Simulation summary

Ag₁₂Zn₃Sn in P4/mmm was studied in DFT (PBEsol), where its density of states within about 0.4 eV of the Fermi energy equals 0.260 states/eV per atom.